{"compound": "bare W(110) vs. amorphous Si3N4 (4.3 nm⁻² NH2, 4.3 nm⁻² NH)", "system": "initial uptake of tetrakis(dimethylamido)hafnium after the inhibitor thiophene (100 Pa; a full layer wherever it stays), 10 Pa precursor partial pressure", "method": "transition-state theory on optB88-vdW//r2SCAN+rVV10 (no better than guessing on published processes)", "remark": "r2SCAN+rVV10 missed its lab check on sticking probabilities; first steps on ideal surfaces, not a film's selectivity; one patch of a glass that a learned potential made; the slab has a lower form; this approach missed its lab check on selectivity; uptake on W(110) is rough", "lg of the substrate-to-substrate uptake rate ratio, W(110) divided by Si3N4, T = 150 °C": -8.7, "lg of the substrate-to-substrate uptake rate ratio, W(110) divided by Si3N4, T = 250 °C": -7.4, "lg of the substrate-to-substrate uptake rate ratio, W(110) divided by Si3N4, T = 350 °C": -6.3}